Calculated properties

Formula  Symmetry  Case  Method  Remark  ΔE (vs. R3m phase) [meV atom⁻¹]
cubic perovskite lithium metaniobate  -  -  AM05  -  78.20
6H-carborundum  #186  initial space group P63mc, form 2  SevenNet-0+D3(BJ) (machine-learned potential)  -  -0.36
rhombohedral potassium metaniobate  #160  initialized in the R3c phase  vdW-DF-C09  doubtful: it includes the strain energy of another functional's geometry  0.31
SiSn  F-43m  -  GFN1-xTB (tight binding)  -  92.12
LiSbS2  #15  -  PET-MAD-S 1.6 (machine-learned potential)  -  -149.4
Pb2SSe  P4/mmm  -  PBE  -  -171.0
CdZnS2  P3m1  -  MACE-MPA-0+D3(BJ) (machine-learned potential)  -  -0.44
4H-zinc monosulfide  -  initialized in the P63mc phase  Stillinger-Weber (force field)  -  -0.01
cubic SrTiO3  Pm-3m  -  PBE  doubtful: it includes the strain energy of another functional's geometry  0.73
GeTe (germanium(II) telluride)  #62  -  AM05  doubtful: it includes the strain energy of another functional's geometry  14.86
BiP (bismuth monophosphide)  #186  -  PBE+D3(BJ)  -  217.8
CuAsSe2  #122  -  AM05  -  21.57
ordered Cd0.5Zn0.5Se  #115  -  optB88-vdW  -  -10.18
chalcopyrite silver indium ditelluride  -  -  PET-MAD-S 1.6 (machine-learned potential)  -  -56.81
6H-CdI2  P3m1  -  PBE+D3(BJ)  -  -1.29
ordered Mg0.5Cd0.5Te  #115  -  PBE+D3(BJ)  -  0.80
ReTe2 (rhenium ditelluride)  #194  -  SevenNet-0 (machine-learned potential)  doubtful: it includes the strain energy of another functional's geometry  1.05
GeSb2S4  I-4m2  -  r2SCAN+rVV10  doubtful: it includes the strain energy of another functional's geometry  43.99
2H-copper aluminum dioxide  #194  -  rigid-ion Morse (force field)  -  51.71
cubic lead(II) titanate  #221  -  WC  doubtful: it includes the strain energy of another functional's geometry  11.05
BN (boron nitride)  #42  -  rev-vdW-DF2  -  2.42
CaTi2O4-type magnesium aluminium oxide  -  -  LDA  doubtful: it includes the strain energy of another functional's geometry  0.78
ordered Mg0.5Zn0.5O  #166  -  r2SCAN+D3(BJ)  doubtful: it includes the strain energy of another functional's geometry  -40.18
4H-GeC  P63mc  started as P63mc  GFN1-xTB (tight binding)  -  1.08